compound & symmetry & system & method & remark & result \\
\hline
anatase titania & I4$_1$/amd & germanium-for-titanium substitution & r²SCAN & this charge state isn't settled & shortest Ge–O separation, defect charge +2 1.80 angstrom; displacement of Ge from the lattice site in charge state +2 0.23 angstrom \\
ordered Mg$_{0.5}$Zn$_{0.5}$O & Pmc2$_1$ & germanium-for-zinc substitution, ordered phase of the alloy & r²SCAN & this charge state isn't settled & shortest Ge–O separation, defect charge +2 1.78 angstrom; displacement of Ge from the lattice site in charge state +2 0.01 angstrom; shortest Ge–O separation, defect charge +1 1.91 angstrom; displacement of Ge from the lattice site in charge state +1 0.02 angstrom; shortest Ge–O separation, defect charge 0 1.94 angstrom; displacement of Ge from the lattice site in charge state 0 0.06 angstrom \\